Within r2SCAN + spin-orbit coupling, electrons as charge carriers in SnAu<sub>2</sub>BaSe<sub>3</sub>S in P1 (remark: The undoped crystal's own electrons and holes change the coefficient by 10 μV/K or more up to 10¹⁸ per cm³ at 900 K, and the second set's often at heavier doping and lower temperature too. Those values hang on the gap, and on giving electrons and holes the same relaxation time. r2SCAN usually makes a gap too narrow. HSE06 gives these bands a gap of 1.29 eV) is found to have a S (900 K, doping 1e+18 cm⁻³) of -484 uV/K, a S (900 K, doping 1e+19 cm⁻³) of -447 uV/K, a S (900 K, doping 1e+20 cm⁻³) of -263 uV/K and a S (900 K, doping 1e+21 cm⁻³) of -108 uV/K.